DFT results

With harmonic transition-state theory on rev-vdW-DF2, we obtain for CH₂CHCH₂* → CH₂CHCH* + H* on Si-precovered Co/Si-terminated CoSi(100) (13.7 Si/nm²) (1.17 nm² surface supercell) (remark: this method missed its lab check on clean surfaces' barriers; the surface itself rearranges; the layer rearranges into a higher form than its reference, and a lower one may exist) a log10 of the site-normalized backward rate constant in s⁻¹ at unit coverages, 300 °C of -1.7.